Simulation summary

crystal & case & theory & remark & work function shift ΔΦ on coating [eV] \\
\hline
bare β-Mo2N(001) & ordered monolayer of the phosphonic acid C6H7O3P (R-PO(OH)2 → RPO3H* + ½ H2, R = phenyl), surface density 3.69 molecules per nm², 2 in each cell & rev-vdW-DF2 & this kind of calculation missed its lab check; r2SCAN+rVV10's magnetism here may be an artefact; such changes were mostly too negative; protons moved, so the layer isn't quite the equation's product & -1.34 \\